Simulation summary

compound  case  functional  remark  out-of-plane electric field Ez inside the film (negative if antiparallel to P) [MV/cm]
a shorted capacitor of wurtzite Al0.67Sc0.33N (0001) between Ti-ended TiN(111) electrodes  8 cation planes thick, ordered alloy with zigzag chains of the rarer cation, rock-salt TiN strained to fit the film, single domain, with In in place of all the outermost cations at its top interface, polarized toward the top interface  RPBE on r2SCAN+rVV10 geometries  not checked against measurements; the electrode is strained by up to 5.6%; an interface reacted  3.3